Simulation summary

According to r2SCAN, GaZn2Ti3 (space group P-3m1, No. 164) has a volumetric mass density of 6.212 g cm⁻³, a mean distance to the closest neighbouring atom of 2.677 Å, an a of 4.426 Å, a lattice constant c of 5.422 Å and a d_avg (Ti site to first-shell neighbours) of 2.849 Å. According to r2SCAN, Mg4CuIr (space group P4/mmm, No. 123) has a volumetric mass density of 4.869 g cm⁻³, a mean distance to the closest neighbouring atom of 2.668 Å, an a of 4.395 Å, a lattice constant c of 6.232 Å and a mean distance d_avg of the 4 nearest atoms from the Mg site of 2.694 Å. At the r2SCAN level, GaAl3In2P4Sb2 (space group Cm, No. 8) shows a volumetric mass density of 4.154 g cm⁻³, a mean distance to the closest neighbouring atom of 2.465 Å, an a of 18.04 Å, a unit cell dimension b of 4.122 Å, a lattice constant c of 8.282 Å and a cell angle beta (conventional cell) of 103.9 °. At the r2SCAN level, LiB (space group P63/mmc) shows a volumetric mass density of 1.368 g cm⁻³, a mean distance to the closest neighbouring atom of 1.996 Å, an a of 4.003 Å, a lattice constant c of 3.107 Å and a mean distance d_avg of the 6 nearest atoms from the Li site of 2.438 Å. At the r2SCAN level, Zn3Co (space group I4/mmm, No. 139) (remark: doubtful: a missing or small moment may come from starting with too little spin, or none) shows a volumetric mass density of 8.517 g cm⁻³, a mean distance to the closest neighbouring atom of 2.526 Å, an a of 3.572 Å, a lattice constant c of 7.797 Å and a mean distance d_avg of the 12 nearest atoms from the Zn site of 2.604 Å. According to r2SCAN, K3H2F (space group P-3m1, No. 164) has a volumetric mass density of 1.819 g cm⁻³, a mean distance to the closest neighbouring atom of 2.745 Å, an a of 3.904 Å, a lattice constant c of 9.565 Å and a mean distance d_avg of the 6 nearest atoms from the K site of 2.762 Å. At the r2SCAN level, CuMn2SnO6 (space group R3) shows a volumetric mass density of 6.095 g cm⁻³, a mean distance to the closest neighbouring atom of 1.981 Å, an a of 5.137 Å, a lattice constant c of 13.88 Å and a mean distance d_avg of the 3 nearest atoms from the Cu site of 2.031 Å. According to HSE06, CdZrGeO5 (space group C2/c) has a volumetric mass density of 5.146 g cm⁻³, a mean distance to the closest neighbouring atom of 1.869 Å, an a of 7.676 Å, a unit cell dimension b of 8.779 Å, a lattice constant c of 7.716 Å and a cell angle beta (conventional cell) of 117.8 °.